DFT results

With LAK on r2SCAN geometries, we obtain for an O atom (bonded to 1 In, 1 Ga and 1 Zn at 1.82 to 2.11 Å) in amorphous form of InGaZnO4 (defect-free, melt-quenched sample 1) (remark: such values missed their lab check; a learned potential made the glass) an oxygen-17 quadrupolar coupling C_Q of 3.90 MHz.
Calculations on an O atom (bonded to 2 Ga and 1 Zn; 3.36 Å from the defect) at an O vacancy (charge +2; the missing O was bonded to 3 Ga; nearest metals Ga at 2.4 Å, Ga at 2.5 Å, Ga at 2.6 Å, Ga at 2.8 Å and Zn at 3.0 Å) in amorphous gallium-zinc oxide (2:1 Ga:Zn) with HSE06 on r2SCAN geometries (remark: such values missed their lab check; a learned potential made the glass; includes a lasting rearrangement of the glass) yield an oxygen-17 quadrupolar coupling C_Q of 5.17 MHz.
Calculations on an O atom (bonded to 2 In and 2 Zn; to 2 In, 1 Ga and 1 Zn without the defect; 2.80 Å from the defect) at an O vacancy holding one H (charge -1; as H on metal; the missing O was bonded to 2 In, 1 Ga and 1 Zn; nearest metals Zn at 1.8 Å, In at 1.8 Å, Zn at 2.5 Å, In at 2.7 Å and In at 3.5 Å) in amorphous In-Ga-Zn-O (In:Ga:Zn = 4:1:1) with LAK on r2SCAN geometries (remark: such values missed their lab check; a learned potential made the glass; it may ionize in a larger cell; metals trap two of the electrons, and in HSE06 such forms are almost never as stable as charge +1) yield an oxygen-17 quadrupolar coupling C_Q of 2.80 MHz.
Calculations on an O atom (bonded to 3 Ga; 3.33 Å from the defect) at an O vacancy holding one H (charge -1; as H on metal; the missing O was bonded to 3 Ga; nearest metals Ga at 1.8 Å, Ga at 1.9 Å, Ga at 2.4 Å, Ga at 3.3 Å and Ga at 3.6 Å) in amorphous form of Ga2O3 with HSE06 on r2SCAN geometries (remark: such values missed their lab check; a learned potential made the glass; metals trap two of the electrons, and in HSE06 such forms are almost never as stable as charge +1) yield an oxygen-17 quadrupolar coupling C_Q of 6.28 MHz.
With r2SCAN with semicore states, we obtain for an O atom (bonded to 3 In and 1 Zn at 1.95 to 2.26 Å) in amorphous In-Ga-Zn-O (In:Ga:Zn = 10:1:1) (defect-free, melt-quenched sample 2) (remark: such values missed their lab check; a learned potential made the glass) an oxygen-17 quadrupolar coupling C_Q of -1.66 MHz.
With LAK on r2SCAN geometries, we obtain for an O atom (bonded to 3 In at 2.03 to 2.12 Å) in amorphous In-Ga-Zn-O (In:Ga:Zn = 3:2:1) (defect-free, melt-quenched sample 1) (remark: such values missed their lab check; a learned potential made the glass; the sign means little, as η is near 1) an oxygen-17 quadrupolar coupling C_Q of 4.60 MHz.
With LAK on r2SCAN geometries, we obtain for an O atom (bonded to 2 In and 2 Zn; 3.60 Å from the defect) at an O vacancy (charge +2; the missing O was bonded to 4 In; nearest metals In at 2.1 Å, In at 2.2 Å, In at 2.4 Å, In at 2.8 Å and In at 3.6 Å) in amorphous In-Zn oxide (In:Zn = 5:1) (remark: such values missed their lab check; a learned potential made the glass) an oxygen-17 quadrupolar coupling C_Q of -3.69 MHz.
Calculations on an O atom (bonded to 4 In; 3.02 Å from the defect) at interstitial H (charge -1; as a hydroxyl; nearest metals Zn at 2.3 Å, Zn at 2.5 Å, Zn at 2.7 Å, In at 2.7 Å and In at 2.8 Å) in amorphous In-Ga-Zn oxide (In:Ga:Zn = 4:2:3) with r²SCAN (remark: such values missed their lab check; a learned potential made the glass; it may ionize in a larger cell; metals trap two of the electrons, and in HSE06 such forms are almost never as stable as charge +1) yield an oxygen-17 quadrupolar coupling C_Q of 2.08 MHz and an EFG tensor asymmetry of 0.61.
Calculations on an O atom (bonded to 2 In and 1 Ga at 1.83 to 2.13 Å) in amorphous In-Ga-Zn-O (In:Ga:Zn = 3:1:1) (defect-free, melt-quenched sample 1) with HSE06 on r2SCAN geometries (remark: such values missed their lab check; a learned potential made the glass) yield an oxygen-17 quadrupolar coupling C_Q of 5.43 MHz.
With LAK on r2SCAN geometries, we obtain for an O atom (bonded to 4 In at 2.11 to 2.29 Å) in amorphous In-Ga oxide (In:Ga = 1:2) (defect-free, quenched sample 2) (remark: such values missed their lab check; a learned potential made the glass) an oxygen-17 quadrupolar coupling C_Q of 2.39 MHz.
With LAK on r2SCAN geometries, we obtain for an O atom (bonded to 2 In, 1 Ga and 1 Zn at 1.87 to 2.26 Å) in amorphous In-Ga-Zn-O (In:Ga:Zn = 2:1:1) (defect-free, melt-quenched sample 3) (remark: such values missed their lab check; a learned potential made the glass) an oxygen-17 quadrupolar coupling C_Q of 2.26 MHz.
Calculations on an O atom (bonded to 3 In and 1 Zn; 2.79 Å from the defect) at an O vacancy holding one H (charge +1; as H on metal; the missing O was bonded to 1 In and 3 Zn; nearest metals Zn at 1.9 Å, Zn at 2.0 Å, Zn at 2.2 Å, In at 2.4 Å and Zn at 3.0 Å) in amorphous indium-zinc oxide (1:1 In:Zn) with HSE06 on r2SCAN geometries (remark: such values missed their lab check; a learned potential made the glass; the sign means little, as η is near 1) yield an oxygen-17 quadrupolar coupling C_Q of 2.46 MHz.
With LAK on r2SCAN geometries, we obtain for an O atom (bonded to 2 In and 2 Zn; 3.36 Å from the defect) at interstitial H (charge -1; as H on metal; nearest metals Zn at 1.8 Å, In at 1.8 Å, Ga at 2.3 Å, Zn at 2.6 Å and In at 3.5 Å) in amorphous In-Ga-Zn-O (In:Ga:Zn = 3:1:2) (remark: such values missed their lab check; a learned potential made the glass; usually not the lowest form at this charge) an oxygen-17 quadrupolar coupling C_Q of -2.10 MHz.
Calculations on an O atom (bonded to 3 In and 1 Zn at 1.93 to 2.33 Å) in amorphous indium-zinc oxide (1:3 In:Zn) (defect-free, melt-quenched sample 3) with LAK on r2SCAN geometries (remark: such values missed their lab check; a learned potential made the glass; the sign means little, as η is near 1) yield an oxygen-17 quadrupolar coupling C_Q of 3.21 MHz.